Cu8CaSb4 in I4/m, tetragonal was studied in r2SCAN, where its interband contribution to ε2 at 3 eV equals 16 and its interband contribution to ε2 at 5 eV equals 6.8.

Within r2SCAN, Zn5Ag5Ba2 in Amm2, orthorhombic is found to have an interband contribution to ε2 at 3 eV of 7.3 and an interband contribution to ε2 at 5 eV of 4.3.

Within r2SCAN, Y5IrZn4 in P4/mmm is found to have an interband contribution to ε2 at 3 eV of 12 and an interband contribution to ε2 at 5 eV of 7.4.

Within r2SCAN, Ni3In in I4/mmm is found to have an interband contribution to ε2 at 3 eV of 7.9 and an interband contribution to ε2 at 5 eV of 9.4.